First-principles data

Task: estimate the DFT (PBEsol) result for monoclinic In2GaAl2N5 (space group Cm).
Answer: V/N 12.4 Å³/atom